| formula | symmetry | case | method | remark | result |
|---|---|---|---|---|---|
| Zr₄N₃ | P-1 | titanium atom occupying a zirconium lattice site (5-fold site), substituted fraction x = 1/16 | WC | doubtful: it includes the strain energy of another functional's geometry | substitutional energy 0.34 eV |
| ScAgH₄Cr₂O₁₀ | P-1 | molybdenum atom occupying a chromium lattice site, substituted fraction x = 1/6 | DFT-r2SCAN | - | a-axis length 5.626 angstrom; unit cell dimension b 6.092 angstrom; c-axis lattice parameter 7.297 angstrom; avg. dopant–NN distance (4 neighbors) 1.770 angstrom; atomic volume change ΔΩ/Ω0 1.580 % |
| TaVPd6 | P4/mmm | Zr substituting for Ta, 1 in 4 | DFT-r2SCAN | - | a-axis length 5.549 angstrom; c-axis lattice parameter 3.921 angstrom; avg. dopant–NN distance (12 neighbors) 2.809 angstrom; atomic volume change ΔΩ/Ω0 0.393 % |
| chalcopyrite CuGaTe₂ | - | titanium atom occupying a copper lattice site, substituted fraction x = 1/8 | DFT (LDA) | doubtful: the moment doesn't fit the electron count, so bands are partly filled on this k-mesh | total spin moment per cell 2.184 μB; highest spin magnetic moment among all atomic sites 1.805 μB |